Computed values

Calculations on the (110) surface of AlN (space group F-43m) (9.3 Å film) with PBE+D3 yield an E_vac − E_CBM of 2.9 eV. In the lab, AlN (P63mc) shows an electron affinity of 1.9 eV.

Calculations on the (111) surface plane of Ge2 Ru1 (space group Fm-3m) (t_film = 16.9 Å) with MACE-MPA-0 (machine-learned potential) yield a surface energy γ of 0.6 J/m^2.

Calculations on the (010) surface plane of Cu3 Pt1 (space group C2/m) (t_film = 6.8 Å) with MEAM (force field) yield a surface energy γ of 1.7 J/m^2.

Calculations on a 2D sheet of Hf2 S8 Ti1 Zr1 (space group P2/m) (1-layer-thick film) with r2SCAN+D3(BJ) yield a cleavage energy of 0.3 J/m^2.